Calculated properties

Crystal; Symmetry; Theory; Remark; Heat of formation [eV per atom]
tetragonal GdGa2Sb; P4/mmm; r2SCAN; -; -0.51
hexagonal Ba3Sb2P; P-62m; LDA; doubtful: it includes the strain energy of another functional's geometry; -1.00